Calculated properties

compound; system; theory; remark; result
tetragonal (P42/nmc) HfO2 with Al on 6.25% of the cation sites and compensating vacancies on 1.56% of the O sites; clamped to the polar phase's (111) plane at +3% biaxial strain, in its own lowest orientation, one quasi-random Hf30Al2O63 cell; r2SCAN+rVV10; the tetragonal cell is distorted, and is tetragonal only on average; "Born effective charge Z* of Al (average) 3.17 e; Born effective charge Z* of Hf (average) 5.13 e; Born effective charge Z* of O (average) -2.54 e"
AlN (wurtzite), Zn content 8.33% and Zr content 8.33% of cation sites; (0001) film, -3% biaxial strain, one Al40Zn4Zr4N48 SQS; r2SCAN+rVV10; -; "mean Born effective charge of aluminum at right angles to the c axis 2.57 e; mean Born dynamical charge of Al along [0001] or [001] (c axis) 2.71 e; mean Born effective charge of zinc at right angles to the c axis 1.71 e; mean Born dynamical charge of Zn along [0001] or [001] (c axis) 1.97 e; mean Born effective charge of zirconium at right angles to the c axis 3.90 e; mean Born dynamical charge of Zr along [0001] or [001] (c axis) 4.34 e"